## HfCoNiSi2 [C2/m]
PBEsol results
mean density of states in a window of roughly ±0.4 eV centred on EF: 0.640 states/eV per atom

## CaCo4O8 [R-3m], F substituting for O (site 2 of 2), 1 in 16
PBE results
remark: doubtful
mean density of states in a window of roughly ±0.4 eV centred on EF: 0.480 states/eV per atom
spin polarization around the Fermi energy: -57.06 %

## CrAlB3 [Cm], substitutional germanium impurity at the boron site (Ge_B) (site 2 of 3), 1 out of 18
PBEsol results
mean density of states in a window of roughly ±0.4 eV centred on EF: 0.266 states/eV per atom

## WReO6 [Pmma], F substituting for O (site 5 of 5), 1 in 24
PW91 results
remark: doubtful
mean density of states in a window of roughly ±0.4 eV centred on EF: 0.152 states/eV per atom